Calculations on the (0001) surface of Tb2O3 in P-3m1 (5.8 Å film) with rMS-RPBEl (remark: doubtful: it includes the strain energy of another functional's geometry) yield an E_surf of 0.5 J m⁻².
Calculations on the (100) surface of Fe5Rh in C2/m (12.9 Å film) with HSE06 (remark: doubtful: it includes the strain energy of another functional's geometry) yield an E_surf of 2.0 J m⁻².
Calculations on the (010) surface of MgInBr3 in Pnma (7.8 Å film) with PET-OMAD-S (machine-learned potential) yield an E_surf of 0.2 J m⁻².
With r2SCAN, we obtain for a Cu6Zn5Al(010) slab in Cmmm, orthorhombic (12.6 Å thick film) an E_surf of 1.4 J m⁻².